First-principles data

Q: What does LDA give for KRb3SeTe (space group #160)?
A: The formation energy referenced to the R-3m phases of Rb4SeTe and K4SeTe is 10.59 meV per atom.